Calculated properties

The reaction SiH3Cl(g) → SiH2Cl* + H* (dissociative adsorption) at neighbouring atoms of two dimers in one row (bare Si and bare Si) on clean Si(001)-(2×1) surface (in-plane supercell area 2.36 nm²) was studied in r2SCAN+rVV10, where its zero-point vibrational energy (ZPVE) correction to the barrier height, measured from the adsorbed state equals -0.06 eV, its ZPE correction to the apparent activation barrier, measured from the separated reactants equals -0.03 eV and its ΔZPE_ads before reaction equals 0.02 eV.